{"formula": "Au₂Nb₃", "sg": "I4/mmm", "case": "Zn-on-Au substitution, 1 out of 10", "xc": "HSE06", "energy of substitution [eV]": 0.13}
{"formula": "Ta4InSe4S4", "sg": "F-43m", "case": "(001) surface, 5.2 Å film", "xc": "r2SCAN", "average nearest-neighbor distance [Å]": 2.458, "height difference between the highest and lowest nuclei in the film [Å]": 3.048, "minimum interatomic distance [Å]": 2.357}
{"formula": "Sc12InAl3", "sg": "P4/mmm", "xc": "r2SCAN+SOC", "density of states within about 0.4 eV of the Fermi energy [states/eV per atom]": 1.313}
{"formula": "Ag₂TeS₂Se", "sg": "Cmc2₁", "case": "(010) surface, film 12.6 angstroms in thickness", "xc": "PBEsol", "calculated Eg (direct) [eV]": 0.925}